## a single Cu adatom on Rh(100)
r2SCAN+rVV10 results
remark: the program warned about an electronic state
adatom–Rh bond length (shortest) at the lowest-barrier diffusion transition state: 2.38 Å
hTS of the easiest hop (zero at the clean surface's outermost atom): 1.92 Å
Bader charge at the transition state for the most favourable hop: 0.17 e
absolute value of the Hirshfeld-projected spin moment on the adatom, easiest-hop TS: 0.00 μ_B